Simulation summary

the reaction cyclo[C(O)CCHCH2CCHCHCH2]* + O* → cyclo[C(O)CCHCHCCHCHCH2]* + OH* on Rh(211) / harmonic transition-state theory on r2SCAN+rVV10//rev-vdW-DF2 (remark: the same calculation in rev-vdW-DF2 missed its lab check on barriers; the slab's lower magnetic state isn't used) / log10 of the forward rate coefficient in s⁻¹ per surface site at 200 °C, for unit coverages of the reactants: 1.3 / log10 of the forward rate coefficient in s⁻¹ per surface site at 300 °C, for unit coverages of the reactants: 3.2 / log10 of the forward rate coefficient in s⁻¹ per surface site at 400 °C, for unit coverages of the reactants: 4.6 / lg(k_rev/s⁻¹) at 300 °C, site-normalised, unit coverages: -1.8
CHNH2(ads) → CHNH(ads) + H(ads) on the Pt(111) surface / harmonic transition-state theory on r2SCAN+rVV10//rev-vdW-DF2 (remark: the same calculation in rev-vdW-DF2 missed its lab check on barriers) / log10 of the forward rate constant in s⁻¹ at 200 °C: 4.5 / log10 of the forward rate constant in s⁻¹ at 300 °C: 6.1 / log10 of the forward rate constant in s⁻¹ at 400 °C: 7.2 / lg(k_rev/s⁻¹) at 300 °C, site-normalised, unit coverages: 5.1
the reaction CH2CHCCH* → CH2CHCC* + H* on Mo(111) / harmonic transition-state theory on optB88-vdW//rev-vdW-DF2 (remark: the same calculation in rev-vdW-DF2 missed its lab check on barriers) / log10 of the forward rate constant in s⁻¹ at 200 °C: 10.0 / log10 of the forward rate constant in s⁻¹ at 300 °C: 10.6 / log10 of the forward rate constant in s⁻¹ at 400 °C: 11.0 / lg(k_rev/s⁻¹) at 300 °C, site-normalised, unit coverages: 5.3 / common logarithm of the reaction probability per molecule striking the surface from the gas at 300 °C: 0.0
Si-terminated CoSi2(111): SiCl3OC(CH3)(CHC(CH3)(O))* -> SiCl2OC(CH3)(CHC(CH3)(O))* + Cl* / harmonic transition-state theory on optB88-vdW//rev-vdW-DF2 (remark: the same calculation in rev-vdW-DF2 missed its lab check on barriers; a lower, chelated state may have been missed) / log10 of the forward rate constant in s⁻¹ at 200 °C: 1.3 / log10 of the forward rate constant in s⁻¹ at 300 °C: 3.3 / log10 of the forward rate constant in s⁻¹ at 400 °C: 4.7
CH3OH(ads) → CH2OH(ads) + H(ads) on the Ru(0001) surface / harmonic transition-state theory on RPBE//rev-vdW-DF2 / log10 of the forward rate constant in s⁻¹ at 200 °C: 4.2 / log10 of the forward rate constant in s⁻¹ at 300 °C: 5.5 / log10 of the forward rate constant in s⁻¹ at 400 °C: 6.5 / lg(k_rev/s⁻¹) at 300 °C, site-normalised, unit coverages: 6.2 / common logarithm of the reaction probability per molecule striking the surface from the gas at 300 °C: -9.9
*N(CH3)2 → *CH3NCH2 + *H on t-MoSi2(112) (tetragonal phase, Si-terminated) / harmonic transition-state theory on r2SCAN+rVV10//rev-vdW-DF2 (remark: the same calculation in rev-vdW-DF2 missed its lab check on barriers) / log10 of the forward rate constant in s⁻¹ at 200 °C: 0.9 / log10 of the forward rate constant in s⁻¹ at 300 °C: 2.9 / log10 of the forward rate constant in s⁻¹ at 400 °C: 4.3 / lg(k_rev/s⁻¹) at 300 °C, site-normalised, unit coverages: 5.4
the reaction AlH(CH3)2Cl* → AlH(CH3)2* + Cl* on Al/Co-terminated CoAl(110) / harmonic transition-state theory on rev-vdW-DF2 (remark: this method missed its lab check on barriers; no saddle, as the path falls straight to the products; further bonds break past the saddle) / log10 of the forward rate constant in s⁻¹ at 200 °C: 13.0 / log10 of the forward rate constant in s⁻¹ at 300 °C: 13.0 / log10 of the forward rate constant in s⁻¹ at 400 °C: 12.9 / lg(k_rev/s⁻¹) at 300 °C, site-normalised, unit coverages: 8.2
CH3N(CH2)CH2(ads) → CH3N(CH)CH2(ads) + H(ads) on the Ni(111) surface / harmonic transition-state theory on rev-vdW-DF2 (remark: this method missed its lab check on barriers) / log10 of the forward rate constant in s⁻¹ at 200 °C: 8.7 / log10 of the forward rate constant in s⁻¹ at 300 °C: 9.5 / log10 of the forward rate constant in s⁻¹ at 400 °C: 10.1 / lg(k_rev/s⁻¹) at 300 °C, site-normalised, unit coverages: 7.6
the reaction Ir(EtCp)(cod)* → Ir(cyclo[CCH2CH2CHCHCH2CH2CH])(EtCp)* + H* on Ir(111) precovered with 1.2 (EtCp) per nm², 1.61 nm² cell, cod: 1,5-cyclooctadiene / harmonic transition-state theory on RPBE//rev-vdW-DF2 (remark: may be too fast, as any rise to the separated fragments isn't counted; the reactant is unbound in this method, so this means little) / log10 of the forward rate constant in s⁻¹ at 200 °C: 3.2 / log10 of the forward rate constant in s⁻¹ at 300 °C: 4.9 / log10 of the forward rate constant in s⁻¹ at 400 °C: 6.1
reaction HF* + O* → OH* + F* on Al-terminated θ-CuAl2(001) / harmonic transition-state theory on rev-vdW-DF2 (remark: this method missed its lab check on barriers; a lower minimum lies just before the saddle) / log10 of the forward rate coefficient in s⁻¹ per surface site at 200 °C, for unit coverages of the reactants: 6.9 / log10 of the forward rate coefficient in s⁻¹ per surface site at 300 °C, for unit coverages of the reactants: 7.8 / log10 of the forward rate coefficient in s⁻¹ per surface site at 400 °C, for unit coverages of the reactants: 8.4
the reaction CHC(O)CH2O* → CH2C(CH)O* + O* on Cu(111) / harmonic transition-state theory on optB88-vdW//rev-vdW-DF2 (remark: the same calculation in rev-vdW-DF2 missed its lab check on barriers) / log10 of the forward rate constant in s⁻¹ at 200 °C: 2.7 / log10 of the forward rate constant in s⁻¹ at 300 °C: 4.6 / log10 of the forward rate constant in s⁻¹ at 400 °C: 5.9 / lg(k_rev/s⁻¹) at 300 °C, site-normalised, unit coverages: 8.6
dissociation of adsorbed CH3CHCH into adsorbed CH3CCH and an adsorbed H atom on Si-terminated PtSi(011) (axes b < a < c) / harmonic transition-state theory on r2SCAN+rVV10//rev-vdW-DF2 (remark: the same calculation in rev-vdW-DF2 missed its lab check on barriers) / log10 of the forward rate constant in s⁻¹ at 200 °C: -2.2 / log10 of the forward rate constant in s⁻¹ at 300 °C: 0.3 / log10 of the forward rate constant in s⁻¹ at 400 °C: 2.0 / lg(k_rev/s⁻¹) at 300 °C, site-normalised, unit coverages: -1.5
H-loss step CNH* → CN* + H* on the ScSi(010) slab (Sc/Si-terminated, bulk cell edges c < a < b) / harmonic transition-state theory on optB88-vdW//rev-vdW-DF2 (remark: the same calculation in rev-vdW-DF2 missed its lab check on barriers) / log10 of the forward rate constant in s⁻¹ at 200 °C: 3.7 / log10 of the forward rate constant in s⁻¹ at 300 °C: 5.5 / log10 of the forward rate constant in s⁻¹ at 400 °C: 6.8
the reaction COH* → CO* + H* on Al-terminated Al3Ta(110) / harmonic transition-state theory on r2SCAN+rVV10//rev-vdW-DF2 (remark: the same calculation in rev-vdW-DF2 missed its lab check on barriers) / log10 of the forward rate constant in s⁻¹ at 200 °C: 5.5 / log10 of the forward rate constant in s⁻¹ at 300 °C: 6.8 / log10 of the forward rate constant in s⁻¹ at 400 °C: 7.8
decomposition of adsorbed MoO(NH)(OH)Cl to adsorbed MoO(NH)Cl and OH over the Mo/N-terminated (001) surface of β-Mo2N / harmonic transition-state theory on rev-vdW-DF2 (remark: this method missed its lab check on barriers) / log10 of the forward rate constant in s⁻¹ at 200 °C: 3.0 / log10 of the forward rate constant in s⁻¹ at 300 °C: 4.8 / log10 of the forward rate constant in s⁻¹ at 400 °C: 6.1 / lg(k_rev/s⁻¹) at 300 °C, site-normalised, unit coverages: 11.9
elementary step SiHCl2* → SiCl2* + H* at the Co/Si-terminated (100) surface of CoSi / harmonic transition-state theory on r2SCAN+rVV10//rev-vdW-DF2 (remark: the same calculation in rev-vdW-DF2 missed its lab check on barriers; the slab's lower magnetic state isn't used) / log10 of the forward rate constant in s⁻¹ at 200 °C: 10.1 / log10 of the forward rate constant in s⁻¹ at 300 °C: 10.7 / log10 of the forward rate constant in s⁻¹ at 400 °C: 11.2